Crystal	Case	Theory	Remark	Distance between the titanium solute and its closest nitrogen neighbor [angstrom]	Distance between the titanium solute and its closest molybdenum neighbor [angstrom]	Distance between the titanium solute and its closest tantalum neighbor [angstrom]	q_Bader of the Ti solute [e]	V_Voronoi of the Ti solute [Å^3]
Ti at the Mo/TaN coincidence phase boundary, (110) plane of Mo against the N-terminated (0001) plane of WC-type TaN	most stable solute position, Γ = 1/1.05 atoms/nm², 15:14 interface supercell, twisted by 0.4°, TaN lattice strained 1.4% and -0.7%	r²SCAN	an idealized interface, with no sites tried inside the TaN	2.10	2.68	2.77	1.52	13.8